Computed values

Compound; Space group; Case; Theory; z − z(unrelaxed terrace) [Å]; Shortest platinum-copper distance [Å]
Cu; Fm-3m; solute Pt on the (111) surface, unreconstructed, with the A step (close-packed, with a square microfacet), on the vicinal (557) surface with terraces 12.4 Å wide, one Pt per 7.6 Å of step, with Pt as an adatom on the terrace, in an fcc hollow; DFT-PBEsol; 1.80; 2.40